First-principles data

When SrScAuSe₃ [P2₁/m, No. 11] is calculated with MS1 (remark: doubtful: it includes the strain energy of another functional's geometry), the formation enthalpy is -1.5 eV per atom.
When Pd₇Ni [Fm3̄m, No. 225] (NSP calculation) is calculated with PBEsol, the electronic density of states near the Fermi level (within about 0.4 eV) is 1.888 states/eV per atom and the total energy minus that of the run with ferromagnetic starting moments is 95.16 meV per Ni atom.
We ran PBEsol on Cd₃PbS₂Te₂ [Pm, No. 6] and found that its volume is 30 Å³/atom.
When C₁₂H₄F₄Cl₂Se₂ [P1̄, No. 2] (uniaxial strain ε = -1.5% along [010]) is calculated with HSE06+D3 (remark: doubtful), the electron effective mass is 2.59 mₑ.
We ran HSE06 on CsVSe₂ [C2/c, No. 15] (magnetic ordering: ferromagnetic) (remark: doubtful: a missing or small moment may come from starting with too little spin, or none) and found that its largest single-site spin moment (m_max) is 0.002 Bohr magnetons.
We ran PET-MAD-S 1.6 (machine-learned potential) on BePbPSb [Cc, No. 9] (remark: without LO-TO splitting) and found that its maximum zone-center phonon frequency (no LO-TO splitting) is 574 cm-1.
We ran PBEsol on HfPd₂NiGe₂ [P4̄m2, No. 115] (in the TiPd₂NiGe₂ lattice) and found that its calculated E_gap is 0.0 eV.
We ran BLYP on MgGeTl₂In₂O₈ [Cm, No. 8] (remark: doubtful: it includes the strain energy of another functional's geometry) and found that its formation enthalpy is -1.3 eV per atom.
We ran HSEsol on InBiS₂ [R3̄m, No. 166] ((0001)-plane biaxial strain: +2.4%) and found that its calculated E_gap is 0.0 eV.
When ordered Ga₂S₀.₅Se₀.₅Te₂ [R3m, No. 160] is calculated with r2SCAN+rVV10, the formation enthalpy is -0.3 eV per atom.
We ran GLLB-SC on Zr₂Sn₃S₆Se₄ [P3m1, No. 156] and found that its calculated direct band gap is 1.916 eV.
As measured, GeO2 (rutile, P42/mnm) has a band gap of 4.68 eV. When β-quartz GeO₂ [P6₂22, No. 180] is calculated with TASK, the calculated direct band gap is 5.379 eV.
When Ti₅Rh₄Al [P4/mmm, No. 123] is calculated with AM05+SOC, the electronic density of states near the Fermi level (within about 0.2 eV) is 1.201 states/eV per atom.
We ran MS-PBEl on Ni₃Ge [P6₃/mmc, No. 194] and found that its calculated E_gap is 0.0 eV.
When Na₄Y₂ScInS₈ [C2/m, No. 12] is calculated with r2SCAN-L (remark: doubtful: it includes the strain energy of another functional's geometry), the formation enthalpy is -1.8 eV per atom.
We ran PBEsol on K₂TiBr₄I₂ [C2/m, No. 12] and found that its strong optical absorption onset E_onset at 10 μm⁻¹ is 1.367 eV, its reflectance (589 nm) is 17.75 %, its index of refraction at 589 nm is 2.080, its k at 589 nm is 0.794, its index of refraction at 193 nm is 2.170 and its k at 193 nm is 0.611.
When MgSnSb2 [I-42d] is calculated with PET-OMAD-S (machine-learned potential), the G_H is 19.23 GPa, the VRH Young's modulus is 50.15 GPa, the single-crystal elastic constant C11 is 61.61 GPa, the single-crystal elastic constant C12 is 35.09 GPa, the single-crystal elastic constant C13 is 33.58 GPa and the single-crystal elastic constant C33 is 56.93 GPa.
We ran AM05 on K₂YBiS₄ [P2/m, No. 10] and found that its volume is 27 Å³/atom.
When SiSn [P63mc] (+3% biaxial strain in the (0001) plane) is calculated with PET-OMAD-S (machine-learned potential), the wavenumber of the lowest-lying optical phonon at the Brillouin zone centre (negative if imaginary) is 49.71 cm-1.
We ran PBEsol on Hf₃Ti₃CoSb₂ [P6̄2m, No. 189] and found that its electronic density of states near the Fermi level (within about 0.2 eV) is 0.745 states/eV per atom, its G_H is 69.86 GPa, its VRH Young's modulus is 178.3 GPa, its single-crystal elastic constant C11 is 232.4 GPa, its single-crystal elastic constant C12 is 106.9 GPa and its single-crystal elastic constant C13 is 81.80 GPa.
When Cu₂ZnGeS₃Te [Aem2, No. 39] is calculated with optPBE-vdW, the electronic density of states near the Fermi level (within about 0.4 eV) is 0.095 states/eV per atom.
When C26H10F4S4 [P21/c] (at 1 GPa) is calculated with r2SCAN+D3(BJ), the a-axis lattice constant is 3.676 angstrom, the unit-cell edge length b is 12.19 angstrom, the c-axis lattice parameter is 21.04 angstrom, the mass density is 1.880 g/cm3, the average nearest-neighbor distance ⟨d_NN⟩ is 1.270 angstrom and the minimum distance from S to its nearest neighbors is 1.702 angstrom.
When ScYSe₃ [P2₁/m, No. 11] is calculated with SevenNet-l3i5 (machine-learned potential) (remark: without LO-TO splitting), the maximum zone-center phonon frequency (no LO-TO splitting) is 284 cm-1.
When C₁₁H₁₇NSe₃ [P1, No. 1] is calculated with r2SCAN+D3(BJ), the electron effective mass is 3.80 mₑ.